When an In atom (bonded to 6 O at 2.00 to 2.31 Å) in amorphous In-Ga-O with In:Ga = 1:1 (non-defective cell, melt-quench realization 8) is calculated with r²SCAN with semicore states (remark: such values missed their lab check, which had only other elements; a learned potential made the glass), the ¹¹⁵In quadrupolar coupling constant C_Q is -314 MHz.